DFT results

aqueous [SbF(OH)5]⁻, octahedral, singlet by B3LYP-D4/C-PCM with no outer waters -> Sb-F distance 1.995 Å, minimum antimony–oxygen bond length to an OH ligand 2.005 Å, longest Sb–OH bond length 2.012 Å